hybrid DFT (HSE06) predicts that an N dangling bond (backed by two Si and one Ga) near the interface of Si₃N₄ on the polar faces of Al₀.₂₅Ga₀.₇₅N (1.4 Å into the amorphous Si3N4 from interface 1, the metal face, (0001), of Al0.25Ga0.75N against Si3N4) (remark: one site in one model; the glass itself may hold the carrier; this method missed its lab check) has an ET,vert(0→-1) − EV(Al₀.₂₅Ga₀.₇₅N) of 1.67 eV, an E_relax after vertical transition (0 → -1) of 0.90 eV and a mass-weighted displacement ΔQ between charge states 0 and -1 of 1.9 amu^½ Å.